DD-PBE0 run on H interstitial in amorphous In-Mg-O (In:Mg = 5:1), mean across samples (remark: a learned potential made the glass; not checked against measurements) finished: position of the (+1/-1) defect level below the bottom of the conduction band (energetically most favourable site for each charge, hydride centres only at -1) = -0.97 eV
dielectric-dependent range-separated hybrid r2SCAN run on Cl on N's site beside Cl on N's site in free-standing monolayer h-BN (remark: the same atoms are lower as another defect; the conduction band edge is a weakly bound state; an unsure charge correction; a charge is only barely stable; such values missed their lab check) finished: transition level ε(−/2−) measured down from the CBM = 0.09 eV
HISS run on self-trapped holes (a peroxide at charge +2) in amorphous Ga-Zn oxide (Ga:Zn = 5:1), average taken over sites lying at the VB edge EV (remark: a learned potential made the glass; not checked against measurements, and a related check on crystals missed) finished: transition level ε(2+/0) measured down from the CBM = 3.03 eV, transition level ε(2+/0) measured from the VBM = 1.37 eV
DFT-HSE06 run on O interstitial in amorphous In-Ga-O (In:Ga = 1:5), at the position where it settles into a peroxide moiety at charge 0, one O bridging Ga atoms at 2.00 and 2.09 Å, the other bridging Ga atoms at 1.87 and 1.99 Å (remark: a learned potential made the glass; not checked against measurements, and a related check on crystals missed; the RPA puts such levels lower in energy; one site in one model; includes a lasting rearrangement of the glass) finished: transition level ε(0/2−) measured down from the CBM = 1.36 eV
HSE06 (relaxed in HSE06) run on interstitial H in amorphous In-Ti oxide (In:Ti = 5:1), 155-atom sample no. 5 (remark: a learned potential made the glass; not checked against measurements; the RPA puts such levels lower in energy) finished: position of the (+1/-1) defect level below the bottom of the conduction band (energetically most favourable site for each charge, hydride centres only at -1) = -0.88 eV, trap depth below EC of the (+1/-1) level, with the energetically preferred site taken for each charge = -0.53 eV
DFT-r2SCAN run on O interstitial in amorphous Ga-Zn-O (Ga:Zn = 1:2), site whose relaxed q = 0 state is a peroxy group, bonds in Å: first O to Ga 1.89 and Zn 1.98, second O to Zn 1.96 and 1.98 (remark: a learned potential made the glass; not checked against measurements, and a related check on crystals missed; the RPA puts such levels lower in energy; one site in one model; includes a lasting rearrangement of the glass) finished: transition level ε(0/2−) measured down from the CBM = 1.31 eV
DD-PBE0 run on H interstitial in amorphous In-Ta-O (In:Ta = 5:1), averaged across sites (remark: a learned potential made the glass; not checked against measurements; single trapped electrons weren't searched, and may be lower in hybrids) finished: charge transition level ε(+1/-1) below the CBM with the -1 state restricted to the hydride = -0.55 eV
DFT-HSE06 run on O interstitial in amorphous In-Ga-O (In:Ga = 1:1), site whose relaxed q = 0 state is a peroxy group, bonds in Å: first O to Ga 1.91 and In 2.38, second O to In 2.12 and 2.13 (remark: a learned potential made the glass; not checked against measurements, and a related check on crystals missed; a single hole may be bound too weakly; one site in one model) finished: transition level ε(0/−) measured down from the CBM = 0.31 eV, transition level ε(−/2−) measured down from the CBM = 1.10 eV, acceptor ionization energy (0/−) = 2.24 eV, transition level ε(−/2−) measured from the VBM = 1.46 eV
HSE06 (relaxed in HSE06) run on H interstitial in amorphous In-Sn-O (In:Sn = 9:1), model 2 (153 atoms/cell) (remark: a learned potential made the glass; not checked against measurements; the RPA puts such levels lower in energy) finished: position of the (+1/-1) defect level below the bottom of the conduction band (energetically most favourable site for each charge, hydride centres only at -1) = -1.34 eV, trap depth below EC of the (+1/-1) level, with the energetically preferred site taken for each charge = -1.07 eV
DFT-r2SCAN run on O vacancy in amorphous In–Mg–Zn–O with a cation ratio In:Mg:Zn of 3:1:2, averaged across sites (remark: a learned potential made the glass; not checked against measurements; the RPA puts such levels lower in energy; leaves out sites that trap nothing, so probably too deep for the whole film; some of its traps are shallow in r2SCAN, and may ionise in a larger cell) finished: transition level ε(2+/0) measured down from the CBM = -0.53 eV, (+2/0) charge transition level below the conduction band minimum, after any downhill hop in each charge state = -0.65 eV, ε(+2/0) below the CBM, with both charge states at the same site = -0.31 eV
HSE06 (relaxed in HSE06) run on amorphous indium gallium zinc oxide (In:Ga:Zn = 3:1:1 in atomic ratio) with interstitial oxygen, at a site where it relaxes in charge state 0 to a peroxide ion, with O–In bonds of 2.26, 2.29 and 2.31 Å on one O and 2.27 and 2.28 Å on the other (remark: a learned potential made the glass; not checked against measurements, and a related check on crystals missed; one site in one model; includes a lasting rearrangement of the glass) finished: transition level ε(−/2−) measured down from the CBM = 0.50 eV, transition level ε(0/2−) measured from the VBM = 1.81 eV, transition level ε(−/2−) measured from the VBM = 1.57 eV
DFT-HSE06 run on rhombohedral perovskite LAO, interstitial Ti (remark: a lower state may be missing; less sure for a partly filled d or f shell; r2SCAN misplaces the host's 4f levels; the host's gap may be too narrow; this method missed its lab check) finished: donor ionization energy (+/0) = 0.46 eV
HISS run on self-trapped holes (a peroxide at charge +2) in amorphous Ga-Zn oxide (Ga:Zn = 1:5), within a few Å of an O site at the valence band maximum, originally coordinated to one Ga (1.89 Å) and three Zn (2.02, 2.08, 2.16 Å) (remark: a learned potential made the glass; not checked against measurements, and a related check on crystals missed; one site in one model) finished: transition level ε(2+/0) measured down from the CBM = 1.83 eV, transition level ε(2+/0) measured from the VBM = 1.63 eV
DFT-HSE06 run on interstitial oxygen in amorphous InGaZnO4 quenched at 270 K/ps, at a site where it rests at charge 0 as a peroxide ion, with O bonded to Ga at 1.84 Å, Zn at 2.01 Å, and O bonded to In at 2.13 Å (remark: a learned potential made the glass; not checked against measurements, and a related check on crystals missed; the RPA puts such levels lower in energy; one site in one model) finished: transition level ε(0/2−) measured down from the CBM = 1.13 eV
DFT-HSE06 run on V_O in amorphous In-Si-O (In:Si = 14:1 at. ratio), average over 3 sites, each O site surrounded by 2 In + 1 Si (remark: a learned potential made the glass; not checked against measurements; the RPA puts such levels lower in energy; leaves out sites that trap nothing; some of its traps are shallow in r2SCAN, and may ionise in a larger cell) finished: transition level ε(2+/0) measured down from the CBM = -1.38 eV, (+2/0) charge transition level below the conduction band minimum, after any downhill hop in each charge state = -0.73 eV
DFT-HSE06 run on 2H-MoS2 in P63/mmc, Ge on S's site finished: transition level ε(−/2−) measured down from the CBM = 0.35 eV
DD-PBE0 run on interstitial H in amorphous In2O3 (in cells of 150 atoms), model 4 (150 atoms/cell) (remark: a learned potential made the glass; not checked against measurements) finished: position of the (+1/-1) defect level below the bottom of the conduction band (energetically most favourable site for each charge, hydride centres only at -1) = -1.31 eV, trap depth below EC of the (+1/-1) level, with the energetically preferred site taken for each charge = -0.73 eV
DD-PBE0 run on amorphous indium gallium magnesium oxide (In:Ga:Mg = 1:1:1 in atomic ratio) with interstitial hydrogen, model 5 (154 atoms/cell) (remark: a learned potential made the glass; not checked against measurements) finished: position of the (+1/-1) defect level below the bottom of the conduction band (energetically most favourable site for each charge, hydride centres only at -1) = -0.34 eV, trap depth below EC of the (+1/-1) level, with the energetically preferred site taken for each charge = -0.02 eV
DFT-HSE06 run on O interstitial in amorphous In-Ga-O (In:Ga = 3:1), at a site where it rests at charge 0 as a peroxide ion, with O bonded to In at 2.16 Å, In at 2.25 Å, In at 2.45 Å, and O bonded to Ga at 2.01 Å, In at 2.10 Å (remark: a learned potential made the glass; not checked against measurements, and a related check on crystals missed; the RPA puts such levels lower in energy; one site in one model) finished: transition level ε(0/2−) measured down from the CBM = 0.58 eV
DFT-r2SCAN run on H interstitial in amorphous In-Ge-O (In:Ge = 5:1), averaged across sites (remark: a learned potential made the glass; not checked against measurements; the RPA puts such levels lower in energy) finished: charge transition level ε(+1/-1) below the CBM with the -1 state restricted to the hydride = -1.43 eV
DD-PBE0 run on H interstitial in amorphous In-W-O (In:W = 5:1), model 5 (165 atoms/cell) (remark: a learned potential made the glass; not checked against measurements) finished: position of the (+1/-1) defect level below the bottom of the conduction band (energetically most favourable site for each charge, hydride centres only at -1) = -0.22 eV, trap depth below EC of the (+1/-1) level, with the energetically preferred site taken for each charge = 0.10 eV
DFT-HSE06 run on ferroelectric lithium niobate, Al-on-Li substitution (remark: the host's gap is unsure) finished: transition level ε(2+/+) measured down from the CBM = 0.54 eV
HSE06 (relaxed in HSE06) run on N-for-O substitution in amorphous In-Zn oxide with 5 In to every 1 Zn, O site, d(In–O) = 2.05, 2.09, 2.09 Å in the defect-free cell (remark: a learned potential made the glass; not checked against measurements, and a related check on crystals missed; the RPA puts such levels lower in energy; one site in one model; may include the glass's own relaxation; includes a lasting rearrangement of the glass) finished: transition level ε(+/−) measured down from the CBM = 0.37 eV
HISS run on amorphous indium silicon zinc oxide (In:Si:Zn = 3:1:2 in atomic ratio) with interstitial hydrogen, model 5 (145 atoms/cell) (remark: a learned potential made the glass; not checked against measurements) finished: position of the (+1/-1) defect level below the bottom of the conduction band (energetically most favourable site for each charge, hydride centres only at -1) = -0.43 eV, trap depth below EC of the (+1/-1) level, with the energetically preferred site taken for each charge = -0.06 eV